Computed values

monoclinic ZrO2 in P21/c, Y on Zr's site next to a vacancy of O, in its lowest form at each charge / DFT-HSE06 (remark: not checked against measurements) / change in defect formation energy at -1.5% volumetric strain under hydrostatic deformation, charge state +1, Fermi level at the VBM: 83 meV / change in defect formation energy at +1.5% volumetric strain under hydrostatic deformation, charge state +1, Fermi level at the VBM: -95 meV / change in defect formation energy at -2% biaxial strain in the (001) plane for charge state +1, with the Fermi level at the VBM: 4 meV / change in defect formation energy at +2% biaxial strain in the (001) plane for charge state +1, with the Fermi level at the VBM: -126 meV / formation energy change ΔE_form at the VBM for defect charge +1 (uniaxial stress ∥ [100], -1% strain): 1 meV / formation energy change ΔE_form at the VBM for defect charge +1 (uniaxial stress ∥ [100], +1% strain): -6 meV